DFT results

optB88-vdW//r2SCAN+rVV10 predicts that the reaction C8H11O3Si* + H* → C8H12O3Si at a full inhibitor layer of trimethoxy(phenyl)silane (bound by SiPh(OMe)3 + H* → SiC8H11O2* + CH4O; 2.1 per nm²) on amorphous SiO₂ with 4.1 OH per 100 Å² of surface (surface cell area 1.45 nm²) (remark: r2SCAN+rVV10 missed its lab check on layers' densities and losses; one patch of a glass that a learned potential made; the reference surface relaxed to a lower form; the slab has a lower form) has an activation energy barrier of 1.64 eV, an E_rxn, adsorbed final state of 1.62 eV, a reaction energy after desorption of the gaseous product of 3.08 eV and a desorption energy of the gaseous by-product of 1.46 eV.
B2GP-PLYP-D3(BJ)//ωB97X-D3(BJ) gives the gas-phase dissociative ionization e⁻ + Se(vinyl)2 → Se(vinyl)⁺ (rearranged) + C2H3 + 2 e⁻ (remark: not checked against measurements; a ground state's spin is unsure) a 0 K thermochemical limit for the reaction of 11.48 eV.
r2SCAN with semicore states gives an O atom (bonded to 1 In, 1 Ga and 1 Zn at 1.87 to 2.10 Å) in amorphous mixed oxide of indium, gallium and zinc in the atomic proportions 2:1:1 (defect-free, melt-quenched sample 4) (remark: such values missed their lab check; a learned potential made the glass) a C_Q(¹⁷O) of 3.64 MHz.
r2SCAN+rVV10 predicts that CaTiO₃ (perovskite, 8 f.u. cell, 5 Sn in place of Ti) (single quasirandom supercell with P1 symmetry at zero stress) (remark: not checked against measurements) has an effective number of neighbours coordinating titanium of 5.7, a maximum Ti displacement from the ideal position of 0.12 Å, a mean Sn–X distance (X = bonded atom) of 2.052 Å, a shortest Sn bond length of 2.033 Å, an effective number of neighbours coordinating tin of 6 and a maximum Sn displacement from the ideal position of 0.01 Å.
PBEsol gives Au4 adsorbed on clean wurtzite ZnO(101̄0) (lowest-lying isomer found, unreacted with the support) (remark: the same calculation in r2SCAN+rVV10 missed its lab check; a larger cell may hold a lower, longer shape) an Eb/n relative to isolated adatoms (positive = attractive) of 1.15 eV, a single-atom removal energy, referenced to an isolated adatom on the surface of 2.09 eV, an E_form per atom (vs. bulk metal) of 1.05 eV, an average energy per atom needed to remove all atoms of the cluster from the surface to vacuum as free atoms of 2.68 eV and a fragmentation energy into adsorbed clusters of 2 and 2 atoms of 0.63 eV.
LDA gives wurtzite Al₀.₈₃Sc₀.₁₇N alloyed with Y at 4.17% of the cation sites (stress-free, Al₃₈Sc₈Y₂N₄₈ SQS supercell, one configuration) an ε⊥(0) relative to c at fixed strain of 9.32 and a clamped static relative permittivity along the c axis of 11.78.
r²SCAN gives the point defect As_Sn in rutile SnO₂ (most stable geometry for each charge state) (remark: not checked against measurements) a lowest eigenvalue of the elastic dipole tensor in charge state +1, with the Fermi level at the VBM (positive for lattice expansion) of -16.7 eV, a middle eigenvalue of the elastic dipole tensor, charge state +1, EF at the valence band maximum (positive for lattice expansion) of -15.6 eV and a largest principal value of the elastic dipole tensor in charge state +1 with the Fermi level at the VBM (positive for lattice expansion) of -9.2 eV.
RPBE//rev-vdW-DF2 gives NH2NH adsorbed on Mo(110) precovered with 3.6 Br per nm² (1.12 nm² cell) (remark: the same calculation in rev-vdW-DF2 missed its lab check on clean surfaces) a ΔEf [NH₃(g)/H₂(g) reference] of 0.83 eV and a coverage-induced change in adsorption energy from the clean surface (positive if weaker) of 0.27 eV.
RPBE on r2SCAN geometries gives vacancy-mediated migration of aluminum in Ta₄N₃ [I4/mmm] (on the Ta site next to a vacancy of Ta, ordered alloy, rich-limit μ from the elements or from spontaneous vacancy formation, ignoring other compounds) (remark: the same calculation in r2SCAN missed its lab check; diffusion in real samples may be far faster) a Q with thermal equilibrium vacancies (Ta-rich limit) of 3.71 eV and a Q with thermal equilibrium vacancies (N-rich limit) of 3.62 eV.
r2SCAN+rVV10 gives the reaction ZnEt* → Zn* + Et* (further dissociation; following ZnEt2 → ZnEt* + Et*; the grafted Zn is bonded to three Ru of the surface) on bare Ru(0001) (1.01 nm² cell) (remark: not checked against measurements) a reaction barrier of 0.38 eV and a reverse barrier of 0.49 eV.
HSE06 on r2SCAN geometries gives an O atom (bonded to 2 Ga and 1 Zn; 3.70 Å from the defect) at interstitial H (charge -1; as a hydroxyl; nearest metals Ga at 2.2 Å, In at 2.5 Å, Zn at 2.6 Å, Ga at 2.7 Å and Ga at 2.8 Å) in amorphous InGaZnO₄ generated with a cooling rate of 3 K/ps (remark: such values missed their lab check; a learned potential made the glass; it may ionize in a larger cell; metals trap two of the electrons, and in HSE06 such forms are almost never as stable as charge +1; includes a lasting rearrangement of the glass) a C_Q(¹⁷O) of 4.79 MHz.
rev-vdW-DF2 predicts that the surface reaction AlH(CH₃)₂I(ads) + TiI₃(ads) → Ti(CH₃)I₃(ads) + AlH(CH₃)I(ads) on Al-terminated Al₃Ti(110) has a r(Al···C) of the scissile bond in the transition structure of 2.30 Å, a TS C···Ti distance (bond formation) of 2.92 Å, a ν_imag of the transition state (magnitude, slab frozen) of 164 cm-1, a q_ads(TS), net Bader charge of -2.32 e and a ΔZPE‡ (forward) of -0.01 eV.